Computed values

## Ca2BiCl in P3m1
DFT-PBEsol results
lowest ω_opt(Γ) (< 0 if imaginary): 68.29 cm^-1

## ZrPtSb2Cl2 in P2/m
DFT-r2SCAN results
V/N: 25.8 Å3/atom

## LaFeSi in P4/nmm, -1.5% uniaxial strain parallel to [001]
DFT-r2SCAN results
V/N: 19.9 Å3/atom

## PtCoNiSi6 in I4mm, 6 GPa
DFT-PBE results
electronic DOS in a window of about ±0.2 eV centered on the Fermi energy: 0.132 states/eV per atom